compound  space group  theory  result
ZrTiCo11  Imm2  r²SCAN  magnetisation 1.31 T; spin polarisation at Fermi level -40 %
monoclinic Pd3AgAu  C2/m  r²SCAN  states at the Fermi level per eV per atom of its element (Pd 4d) 1.28; states at the Fermi level per eV per atom of its element (Ag 4d) 0.077; states at the Fermi level per eV per atom of its element (Au 5d) 0.26